## one Cu adatom on 0.25 ML O/Pt(111)
r2SCAN+rVV10 results
remark: the program warned about an electronic state; the added element's arrangement is assumed
nearest-neighbor Pt distance at the lowest-energy site: 2.46 Å
had at the global-minimum site (zero at the clean surface's outermost atom): 0.69 Å
Bader charge at the most stable site: 0.45 e
adatom local spin magnetic moment, magnitude, by Hirshfeld analysis at the energetically most favourable site: 0.00 μ_B

## bare rutile TiO2(110), ordered monolayer of the thiol C12H23F3S (R-SH → RS* + H*, R = 12,12,12-trifluorododecyl, H* on a surface anion)
optB88-vdW on rev-vdW-DF2 geometries results
remark: this kind of calculation missed its lab check; sensitive to the slab's thickness; at one density or more, not every molecule is bonded to the surface; at one density or more, protons moved, so the layer isn't quite the equation's product
most stable coverage by energy per molecule (among 2.61, 3.49 and 3.92): 2.61 molecules/nm²

## a-Si3N4 with 4.3 NH2/nm² and 4.3 NH/nm², surface Si atom (bonded to 3 N, and to O of the adsorbate; 1.8 Å below the adsorbate-free surface's top heavy atom) beside reacted 2,2,6,6-tetramethyl-3,5-heptanedione (enol) (inserted into a surface Si-N bond), adsorbate coverage of 0.43 per nm²
r2SCAN+rVV10 results
remark: one small patch, and a learned potential made the glass; the surface is metastable, as it has a lower form; other products may be lower
d_min(Si–N): 1.71 Å
length of the longest silicon–nitrogen bond: 1.80 Å
Si(surface)-O(adsorbate) bond distance: 1.66 Å

## titanium-doped 2H-MoS2 (P63/mmc) at a doping level of 7.7×10²⁰ atoms/cm³ (4.17% Mo-site substitution), neutral impurities arranged periodically in the bulk layered host, at the pure host's r2SCAN+rVV10 lattice constants
r2SCAN+rVV10 results
remark: not checked against measurements
mean linear strain ε_lin if the fixed-cell constraint were released: -0.074 %
relative change in lattice parameter c on relaxing the cell: -1.029 %
lattice strain ε⊥c for an unconstrained cell: 0.403 %
ratio of linear lattice strain to dopant concentration, ε/N: -0.97 Å^3
calculated change in Eg due only to the lattice strain from the dopants: -0.062 eV

## initially bare amorphous HfO2, then with 10.0 HBr per nm² added, recoil ejection of H3O from the surface, single trajectory, 6.074 eV kick to the whole H3O along the outward normal, not covalently bound, O 1.36 Å below the topmost atom, 1.19 nm² surface cell at 0 K
r2SCAN molecular dynamics results
remark: a learned potential made the glass
peak restoring force F_max on H3O: 0.98 eV/Å
H3O height relative to its initial position at maximum force: 2.73 Å
polar ejection angle θ of H3O at the moment of escape: 9 degrees
in-plane centre-of-mass kinetic energy of the H3O group as it comes free: 0.07 eV
ro-vibrational KE of H3O upon detachment from the surface: 0.03 eV
lattice kinetic energy as the departing H3O clears the slab: 0.09 eV

## amorphous indium gallium zinc oxide with an atomic ratio of In:Ga:Zn = 2:1:2, O atom (neighbours Zn at 1.95 Å (which has 4 O), Ga at 2.15 Å (5 O), In at 2.18 Å (6 O), In at 2.24 Å (6 O); 3.5 Å from the defect) at an O vacancy (charge 0; the missing O was bonded to 2 Ga and 1 Zn; nearest metals Ga at 1.3 Å, Zn at 1.9 Å, Ga at 2.7 Å, Zn at 2.8 Å and In at 3.4 Å), broadened by 1 eV, energy scale aligned to the experimental peak of ZnO
LAK with a full core hole on r2SCAN geometries results
remark: not checked against measurements; a learned potential made the glass; includes a lasting rearrangement of the glass
O K-edge absorption cross section at the 1st of 3 peaks: 1.07 Mb
peak absorption cross section at the oxygen K edge (2nd peak out of 3): 0.71 Mb
peak absorption cross section σ_peak at the oxygen K edge (3rd peak out of 3): 0.63 Mb

## RhAl [Pm-3m], dissolved Na, rich limits set by the pure elements or spontaneous vacancies, ignoring other compounds
optB86b-vdW on r2SCAN geometries results
remark: the same calculation in r2SCAN missed its lab check; this route is in doubt
Q (V_Rh mechanism, equilibrium, Rh-rich, from the most stable site): 8.29 eV
activation energy for Al-vacancy-mediated diffusion at equilibrium under Rh-rich conditions, referenced to the most stable site: 2.12 eV
activation energy for Rh-vacancy-mediated diffusion at equilibrium under Al-rich conditions, referenced to the most stable site: 3.20 eV
Q (V_Al mechanism, equilibrium, Al-rich, from the most stable site): 3.95 eV

## amorphous ternary oxide containing gallium and zinc in a mole ratio of 2 to 1, O atom (bonded to 1 Ga and 2 Zn; 2.95 Å from the defect) at an O vacancy (charge +2; the missing O was bonded to 2 Ga and 2 Zn; nearest metals Ga at 2.2 Å, Zn at 2.4 Å, Ga at 2.4 Å, Zn at 2.7 Å and Zn at 2.8 Å)
HSE06 on r2SCAN geometries results
remark: such values missed their lab check; a learned potential made the glass
C_Q(¹⁷O): 4.43 MHz